compound	symmetry	case	method	remark	result
α-Al2O3	R-3c	Ga on Al's site next to interstitial O, charge +1, spin 1/2, about C1 symmetry, nucleus: O with 3 Al at 1.87 to 2.01 Å and 1 Ga at 2.06 Å, 3.39 Å from the atom with the most spin	HSE	-	isotropic part of the ¹⁷O hyperfine tensor -9.70 MHz; electron–nuclear dipolar coupling constant T for ¹⁷O (A∥ = A$_{iso}$ + 2T) -5.35 MHz; ¹⁷O quadrupole coupling constant 2.48 MHz; asymmetry of the EFG tensor 0.61; site spin magnetisation (Voronoi-cell integration) 0.029 electrons; spin-up minus spin-down s occupation in the atom's PAW sphere 0.001 electrons
isolated Mn adatom at the B-type step (triangular microfacet) on Mg(0001)	-	-	transition-state theory on PBEsol with r2SCAN+rVV10's prefactor	the same calculation in r2SCAN+rVV10 missed its lab check on barriers	single-path hop rate of a step-attached adatom along the step foot at 25 °C 1.3e+09 s⁻¹; single-path hop rate of a step-attached adatom along the step foot at 100 °C 5.5e+09 s⁻¹; single-path hop rate of a step-attached adatom along the step foot at 250 °C 3e+10 s⁻¹; single-path hop rate of a step-attached adatom along the step foot at 400 °C 7.5e+10 s⁻¹